4H-SiC, Ca dopant on a Si site, 4H polytype, quasi-cubic silicon site, +1 charge state, spin-3/2, approximately Cs symmetry
functional: PBEsol on HSE06 geometries
remark: a state with opposed spins is lower; the ground state is unsure
net unpaired spin on all carbon atoms combined: 2.59 electrons
net unpaired spin on all calcium atoms combined: 0.21 electrons
net unpaired spin on all silicon atoms combined: 0.20 electrons